Calculated properties

Q: What does DFT (r2SCAN) give for an O atom (bonded to 4 In; 3.22 Å from the defect) at an O vacancy holding one H (charge +1; as H on metal; the missing O was bonded to 3 In; nearest metals In at 1.9 Å, In at 2.2 Å, In at 2.8 Å, In at 3.3 Å and In at 3.6 Å) in amorphous In-Ga-Zn oxide (In:Ga:Zn = 10:1:1) (remark: such values missed their lab check; a learned potential made the glass)?
A: The C_Q(¹⁷O) is -2.73 MHz and the quadrupolar asymmetry is 0.23.